Computed values

r2SCAN+rVV10 on rev-vdW-DF2 geometries gives an ordered monolayer of the thiol C8H18S (R-SH → RS* + ½ H2, R = octyl) on adsorbate-free Al(111) surface (4.15 molecules per nm², 2 per cell) (remark: not checked against measurements; a thicker slab binds a little more weakly) a reaction energy per molecule (from the uncoated surface and the gas, negative if favourable) of -1.72 eV.